Q: What does DFT (r2SCAN) give for an ordered alloy with Ga on 1 of 16 Ru sites in Ru (P63/mmc) (neutral Ru15Ga cell of symmetry P-6m2, in tension along [0001], other stresses relaxed) (remark: run without spin, though a magnetic state lies lower at the highest stress)?
A: The volume change at 1% tensile strain is 0.5 %, the volume change at 2.5% tensile strain is 1.3 %, the volume change at 5% tensile strain is 2.7 %, the volume change at 7.5% tensile strain is 4.2 %, the volume change at 10% tensile strain is 5.7 % and the volume change at 12.5% tensile strain is 7.0 %.